## Cu2PSe4 in No. 121
r²SCAN results
theoretical density: 5.00 g cm⁻³
energy above the convex hull of competing phases: -7 meV per atom
atomisation energy per atom: 3.22 eV atom⁻¹
DOS at EF: 0.97 per eV per atom

## Ca2RuH4 in I4/mmm
r²SCAN results
theoretical density: 3.48 g cm⁻³
DOS at EF: 0.019 per eV per atom

## TaReP in No. 62
PBEsol results
theoretical density: 15.35 g cm⁻³
DOS at EF: 0.57 per eV per atom

## NaLiMg2As2 in No. 115
r2SCAN+rVV10 results
theoretical density: 3.01 g cm⁻³
energy above the convex hull of competing phases: 54 meV per atom
atomisation energy per atom: 2.86 eV atom⁻¹

## YMo2Al4 in I4/mmm
r²SCAN results
theoretical density: 5.36 g cm⁻³
energy above the convex hull of competing phases: 9 meV per atom
atomisation energy per atom: 4.67 eV atom⁻¹
DOS at EF: 0.45 per eV per atom

## KTlF2 in No. 225
r²SCAN results
theoretical density: 6.48 g cm⁻³
energy above the convex hull of competing phases: 117 meV per atom
atomisation energy per atom: 3.46 eV atom⁻¹

## ScCuSi in No. 51
r²SCAN results
theoretical density: 4.68 g cm⁻³
atomisation energy per atom: 4.64 eV atom⁻¹
DOS at EF: 0.471 per eV per atom
experiment: ScCuSi (TiNiSi type, Pnma): density 4.81 g/cm³ (X-ray density, X-ray diffraction)

## YMgSn in No. 62
r²SCAN results
theoretical density: 5.06 g cm⁻³
energy above the convex hull of competing phases: 41 meV per atom
atomisation energy per atom: 3.67 eV atom⁻¹
DOS at EF: 0.46 per eV per atom

## ZnSc2S4 in Fd-3m
r²SCAN results
theoretical density: 3.26 g cm⁻³
energy above the convex hull of competing phases: 3 meV per atom
atomisation energy per atom: 4.90 eV atom⁻¹

## Cs2SrH4 in No. 139
r2SCAN+rVV10 results
theoretical density: 3.32 g cm⁻³
energy above the convex hull of competing phases: 23 meV per atom
atomisation energy per atom: 2.28 eV atom⁻¹

## NaAlSi2O6 jadeite
r²SCAN results
theoretical density: 3.34 g cm⁻³
energy above the convex hull of competing phases: -6 meV per atom
atomisation energy per atom: 6.11 eV atom⁻¹
experiment: density 3.3 g/cm³ (jadeite, 298 K)

## Ge4Ir6As4S9 in No. 36
r²SCAN results
theoretical density: 8.46 g cm⁻³
energy above the convex hull of competing phases: 45 meV per atom
atomisation energy per atom: 4.77 eV atom⁻¹

## CaCN2 in No. 166
r²SCAN results
theoretical density: 2.30 g cm⁻³
atomisation energy per atom: 5.84 eV atom⁻¹
experiment: density 2.29 g/cm³ (given as specific gravity)

## Sr3SiI2 in No. 71
r2SCAN+rVV10 results
theoretical density: 4.04 g cm⁻³
energy above the convex hull of competing phases: 20 meV per atom
atomisation energy per atom: 3.51 eV atom⁻¹

## KAl(CN2)2 in I4/mcm
r²SCAN results
theoretical density: 1.84 g cm⁻³
atomisation energy per atom: 5.39 eV atom⁻¹

## CsAuO in No. 139
r2SCAN+rVV10 results
theoretical density: 7.35 g cm⁻³
energy above the convex hull of competing phases: -48 meV per atom
atomisation energy per atom: 3.43 eV atom⁻¹
experiment: CsAuO (tetragonal, KAgO type, I-4): density 7.26 g/cm³ (directly measured density)

## ScZrBeAl3 in R-3m
PBEsol results
theoretical density: 3.82 g cm⁻³
DOS at EF: 0.76 per eV per atom

## Y2CH2 in P-3m1
r²SCAN results
theoretical density: 4.56 g cm⁻³
energy above the convex hull of competing phases: -12 meV per atom
atomisation energy per atom: 4.78 eV atom⁻¹
DOS at EF: 0.06 per eV per atom

## β-Ta2N
r²SCAN results
theoretical density: 15.67 g cm⁻³
atomisation energy per atom: 7.94 eV atom⁻¹
DOS at EF: 0.293 per eV per atom
experiment: Ta2N (P63/mmc): cohesive energy 7.98 eV per atom (atomization enthalpy at 298 K, thermochemical cycle); Ta2N (hexagonal, P63/mmc): density 15600 kg/m³, or 15.6 g/cm³

## PbInSnTe3 in No. 156
r2SCAN+rVV10 results
theoretical density: 7.19 g cm⁻³
atomisation energy per atom: 3.15 eV atom⁻¹
DOS at EF: 0.378 per eV per atom

## LaZn2Si2 in No. 139
PBEsol results
theoretical density: 5.99 g cm⁻³
DOS at EF: 0.37 per eV per atom

## SrNi2Ge in No. 63
r²SCAN results
theoretical density: 5.97 g cm⁻³
energy above the convex hull of competing phases: 60 meV per atom
atomisation energy per atom: 4.10 eV atom⁻¹
DOS at EF: 0.39 per eV per atom

## CaMgAl in No. 189
r²SCAN results
theoretical density: 1.96 g cm⁻³
energy above the convex hull of competing phases: 72 meV per atom
atomisation energy per atom: 2.64 eV atom⁻¹
DOS at EF: 0.64 per eV per atom

## InO(OH) in No. 31
r²SCAN results
theoretical density: 6.13 g cm⁻³
experiment: density 6.25 g/cm³ (X-ray density)

## RbIrS2 in No. 166
r²SCAN results
theoretical density: 6.73 g cm⁻³
energy above the convex hull of competing phases: -26 meV per atom
atomisation energy per atom: 4.28 eV atom⁻¹

## BaAg2InSn in I4mm
r²SCAN results
theoretical density: 7.17 g cm⁻³
energy above the convex hull of competing phases: 16 meV per atom
atomisation energy per atom: 3.09 eV atom⁻¹
DOS at EF: 0.41 per eV per atom

## Sc2BeZn in Fm-3m
r²SCAN results
theoretical density: 3.94 g cm⁻³
atomisation energy per atom: 3.55 eV atom⁻¹
DOS at EF: 0.709 per eV per atom

## Li4ZnSb2 in No. 160
r2SCAN+rVV10 results
theoretical density: 4.22 g cm⁻³
energy above the convex hull of competing phases: 17 meV per atom
atomisation energy per atom: 2.55 eV atom⁻¹

## ScTe2 in No. 164
r2SCAN+rVV10 results
theoretical density: 5.50 g cm⁻³
energy above the convex hull of competing phases: 160 meV per atom
atomisation energy per atom: 4.12 eV atom⁻¹
DOS at EF: 0.60 per eV per atom

## CaSnN2 in No. 166
r²SCAN results
theoretical density: 5.92 g cm⁻³
energy above the convex hull of competing phases: -72 meV per atom

## Mn7CuSi13 in No. 9
r²SCAN results
theoretical density: 5.37 g cm⁻³
atomisation energy per atom: 4.32 eV atom⁻¹

## LiScIrGe in No. 216
PBEsol results
theoretical density: 8.90 g cm⁻³
DOS at EF: 0.70 per eV per atom